Computed values

RPBE run on Ir self-diffusion along the Σ3 (112)[1-10] symmetric tilt grain boundary in fcc Ir (remark: the same calculation in r2SCAN missed its lab check) finished: Ir vacancy migration energy along [1-10] = 1.47 eV, Ir vacancy migration energy along [11-1] = 1.10 eV, Ir self-interstitial migration energy along [1-10] = 0.87 eV, Ir self-interstitial migration energy along [11-1] = 0.87 eV
r2SCAN+rVV10 run on single Mo adatom on Si(100)-(2×1):Cl (1 Cl per Si dimer atom) finished: minimum adatom–Si distance at the TS of the lowest-barrier hop = 2.45 Å, height above the topmost atom of the clean surface at the saddle point of the lowest-barrier hop = -1.92 Å, unsigned Hirshfeld spin moment of the adatom in the transition state for the easiest hop = 2.98 μ_B